Computed values

We ran LAK with a full core hole on r2SCAN geometries on an O atom (neighbours Ga at 1.81 Å (which has 4 O), Ga at 1.82 Å (4 O), Zn at 2.07 Å (4 O); 3.41 Å from the defect) at an O vacancy (charge 0; the missing O was bonded to 2 Ga and 1 Zn; nearest metals Ga at 1.2 Å, Ga at 1.6 Å, Zn at 2.5 Å, Ga at 3.1 Å and Ga at 3.3 Å) in a-Ga-Zn-O (cation ratio Ga:Zn = 5:1) (remark: such values missed their lab check; a learned potential made the glass) and found that its change in oxygen K-edge X-ray absorption onset energy from that of the same atom without the defect is -0.36 eV and its O K-edge XAS spectral centroid relative to that of the same atom in the absence of the defect is 0.21 eV. We ran r2SCAN with a full core hole on an O atom (of a hydroxyl; neighbours Ga at 1.88 Å (which has 4 O), Zn at 2.02 Å (4 O); H at 0.980 Å; 0.98 Å from the defect) at interstitial H (charge +1; as a hydroxyl; nearest metals Ga at 2.4 Å, Zn at 2.4 Å, Ga at 2.6 Å, Ga at 3.1 Å and Ga at 3.3 Å) in amorphous Ga-Zn oxide (Ga:Zn = 2:1) (remark: such values missed their lab check; a learned potential made the glass) and found that its change in oxygen K-edge X-ray absorption onset energy from that of the same atom without the defect is 2.14 eV and its O K-edge XAS spectral centroid relative to that of the same atom in the absence of the defect is 0.87 eV. We ran r2SCAN with a full core hole on the O atom (of those within 4 Å) whose 1s level changes most at an O vacancy (charge +2) in amorphous InGaZnO4 (remark: such values missed their lab check; a learned potential made the glass; some sites include a lasting rearrangement of the glass) and found that its site-averaged O K-edge onset shift ΔE_onset for O bonded to 1 In and 2 Ga (7 sites, relative to the same atom in the defect-free cell) is 0.13 eV, its O K-edge NEXAFS onset shift from the defect-free reference at the same atom, averaged over 8 sites with 1 In, 1 Ga and 1 Zn nearest neighbors is -0.13 eV and its O K-edge NEXAFS onset shift from the defect-free reference at the same atom, averaged over 11 sites with 1 In, 1 Ga and 2 Zn nearest neighbors is 0.05 eV. We ran r2SCAN with a full core hole on an O atom (neighbours In at 2.12 Å (which has 5 O), In at 2.19 Å (4 O), In at 2.33 Å (5 O), Zn at 2.37 Å (4 O); 2.43 Å from the defect) at an O vacancy (charge +2; the missing O was bonded to 3 In; nearest metals In at 2.3 Å, In at 2.5 Å, In at 2.8 Å, In at 3.2 Å and In at 3.2 Å) in amorphous In-Zn oxide (In:Zn = 5:1) (remark: such values missed their lab check; a learned potential made the glass) and found that its change in oxygen K-edge X-ray absorption onset energy from that of the same atom without the defect is 0.26 eV and its O K-edge XAS spectral centroid relative to that of the same atom in the absence of the defect is -0.43 eV.